Simulation summary

monoclinic Be5Te3Se2 [No. 5], temperature: 300, mass of: Se, mass: 32.1 | Boltzmann equation in r²SCAN, with Se's mass set to 32.1 | off-diagonal share of the phonon thermal conductivity at 300 K from r2SCAN Boltzmann transport with one atomic species assigned a different mass: 0.33 % | four-phonon scattering fraction for heat-carrying modes at 300 K from the Boltzmann transport equation with r2SCAN and an altered atomic mass for one element: 3.7 % | κ-weighted median phonon MFP at 300 K with mass substitution on one element (Boltzmann transport, r2SCAN meta-GGA): 331.2 nm | κL along a at 300 K (BTE, r2SCAN, one element's mass modified): 28.13 W m-1 K-1 | κL along b at 300 K (r2SCAN, phonon BTE, modified mass for one element): 27.72 W m-1 K-1 | phonon thermal conductivity in the c direction at 300 K from the BTE with r2SCAN force constants and one element assigned a different mass: 29.04 W m-1 K-1
monoclinic PbNa2O3 [No. 15], temperature: 300, mass of: Na, mass: 6.9 | Boltzmann equation in r²SCAN, with Na's mass set to 6.9 | off-diagonal share of the phonon thermal conductivity at 300 K from r2SCAN Boltzmann transport with one atomic species assigned a different mass: 10.36 % | four-phonon scattering fraction for heat-carrying modes at 300 K from the Boltzmann transport equation with r2SCAN and an altered atomic mass for one element: 15.1 % | κ-weighted median phonon MFP at 300 K with mass substitution on one element (Boltzmann transport, r2SCAN meta-GGA): 33.0 nm | κL along a at 300 K (BTE, r2SCAN, one element's mass modified): 3.07 W m-1 K-1 | κL along b at 300 K (r2SCAN, phonon BTE, modified mass for one element): 4.20 W m-1 K-1 | phonon thermal conductivity in the c direction at 300 K from the BTE with r2SCAN force constants and one element assigned a different mass: 4.40 W m-1 K-1
NaCl-type BaTe, temperature: 300, mass of: Te, mass: 55.0 | Boltzmann equation in r²SCAN, with Te's mass set to 55 | off-diagonal share of the phonon thermal conductivity at 300 K from r2SCAN Boltzmann transport with one atomic species assigned a different mass: 0.54 % | four-phonon scattering fraction for heat-carrying modes at 300 K from the Boltzmann transport equation with r2SCAN and an altered atomic mass for one element: 12.4 % | κ-weighted median phonon MFP at 300 K with mass substitution on one element (Boltzmann transport, r2SCAN meta-GGA): 36.9 nm | κL along a at 300 K (BTE, r2SCAN, one element's mass modified): 6.17 W m-1 K-1 | κL along b at 300 K (r2SCAN, phonon BTE, modified mass for one element): 6.17 W m-1 K-1 | phonon thermal conductivity in the c direction at 300 K from the BTE with r2SCAN force constants and one element assigned a different mass: 6.17 W m-1 K-1
wurtzite GaAs [P63mc], temperature: 300, mass of: As, mass: 31.0 | Boltzmann equation in r²SCAN, with As's mass set to 31 | off-diagonal share of the phonon thermal conductivity at 300 K from r2SCAN Boltzmann transport with one atomic species assigned a different mass: 0.00 % | four-phonon scattering fraction for heat-carrying modes at 300 K from the Boltzmann transport equation with r2SCAN and an altered atomic mass for one element: 24.0 % | κ-weighted median phonon MFP at 300 K with mass substitution on one element (Boltzmann transport, r2SCAN meta-GGA): 782.6 nm | κL along a at 300 K (BTE, r2SCAN, one element's mass modified): 82.80 W m-1 K-1 | κL along b at 300 K (r2SCAN, phonon BTE, modified mass for one element): 82.80 W m-1 K-1 | phonon thermal conductivity in the c direction at 300 K from the BTE with r2SCAN force constants and one element assigned a different mass: 76.64 W m-1 K-1
tetragonal Be2TeS [No. 122], temperature: 300, mass of: S, mass: 79.0 | Boltzmann equation in r²SCAN+rVV10, with S's mass set to 79 | off-diagonal share of the phonon thermal conductivity at 300 K from r2SCAN Boltzmann transport with one atomic species assigned a different mass: 0.44 % | four-phonon scattering fraction for heat-carrying modes at 300 K from the Boltzmann transport equation with r2SCAN and an altered atomic mass for one element: 7.4 % | κ-weighted median phonon MFP at 300 K with mass substitution on one element (Boltzmann transport, r2SCAN meta-GGA): 158.9 nm | κL along a at 300 K (BTE, r2SCAN, one element's mass modified): 46.00 W m-1 K-1 | κL along b at 300 K (r2SCAN, phonon BTE, modified mass for one element): 46.00 W m-1 K-1 | phonon thermal conductivity in the c direction at 300 K from the BTE with r2SCAN force constants and one element assigned a different mass: 48.74 W m-1 K-1
orthorhombic Zn2MgS3 [No. 36], temperature: 300, mass of: Mg, mass: 65.4 | Boltzmann equation in r²SCAN, with Mg's mass set to 65.4 | off-diagonal share of the phonon thermal conductivity at 300 K from r2SCAN Boltzmann transport with one atomic species assigned a different mass: 1.05 % | four-phonon scattering fraction for heat-carrying modes at 300 K from the Boltzmann transport equation with r2SCAN and an altered atomic mass for one element: 17.4 % | κ-weighted median phonon MFP at 300 K with mass substitution on one element (Boltzmann transport, r2SCAN meta-GGA): 280.8 nm | κL along a at 300 K (BTE, r2SCAN, one element's mass modified): 24.06 W m-1 K-1 | κL along b at 300 K (r2SCAN, phonon BTE, modified mass for one element): 25.30 W m-1 K-1 | phonon thermal conductivity in the c direction at 300 K from the BTE with r2SCAN force constants and one element assigned a different mass: 24.26 W m-1 K-1
monoclinic As2Te2S [No. 14], temperature: 300, mass of: S, mass: 127.6 | Boltzmann equation in r²SCAN+rVV10, with S's mass set to 127.6 | off-diagonal share of the phonon thermal conductivity at 300 K from r2SCAN Boltzmann transport with one atomic species assigned a different mass: 3.60 % | four-phonon scattering fraction for heat-carrying modes at 300 K from the Boltzmann transport equation with r2SCAN and an altered atomic mass for one element: 9.1 % | κ-weighted median phonon MFP at 300 K with mass substitution on one element (Boltzmann transport, r2SCAN meta-GGA): 25.2 nm | κL along a at 300 K (BTE, r2SCAN, one element's mass modified): 1.77 W m-1 K-1 | κL along b at 300 K (r2SCAN, phonon BTE, modified mass for one element): 0.75 W m-1 K-1 | phonon thermal conductivity in the c direction at 300 K from the BTE with r2SCAN force constants and one element assigned a different mass: 2.58 W m-1 K-1
Mg2GeO4 [Imma], temperature: 300, mass of: Ge, mass: 28.1 | Boltzmann equation in r²SCAN, with Ge's mass set to 28.1 | off-diagonal share of the phonon thermal conductivity at 300 K from r2SCAN Boltzmann transport with one atomic species assigned a different mass: 4.11 % | four-phonon scattering fraction for heat-carrying modes at 300 K from the Boltzmann transport equation with r2SCAN and an altered atomic mass for one element: 3.5 % | κ-weighted median phonon MFP at 300 K with mass substitution on one element (Boltzmann transport, r2SCAN meta-GGA): 87.4 nm | κL along a at 300 K (BTE, r2SCAN, one element's mass modified): 27.75 W m-1 K-1 | κL along b at 300 K (r2SCAN, phonon BTE, modified mass for one element): 22.81 W m-1 K-1 | phonon thermal conductivity in the c direction at 300 K from the BTE with r2SCAN force constants and one element assigned a different mass: 22.92 W m-1 K-1
orthorhombic AlLiSe2 [No. 33], temperature: 300, mass of: Li, mass: 72.0 | Boltzmann equation in r²SCAN, with Li's mass set to 72 | off-diagonal share of the phonon thermal conductivity at 300 K from r2SCAN Boltzmann transport with one atomic species assigned a different mass: 4.00 % | four-phonon scattering fraction for heat-carrying modes at 300 K from the Boltzmann transport equation with r2SCAN and an altered atomic mass for one element: 11.0 % | κ-weighted median phonon MFP at 300 K with mass substitution on one element (Boltzmann transport, r2SCAN meta-GGA): 114.2 nm | κL along a at 300 K (BTE, r2SCAN, one element's mass modified): 3.73 W m-1 K-1 | κL along b at 300 K (r2SCAN, phonon BTE, modified mass for one element): 3.89 W m-1 K-1 | phonon thermal conductivity in the c direction at 300 K from the BTE with r2SCAN force constants and one element assigned a different mass: 4.06 W m-1 K-1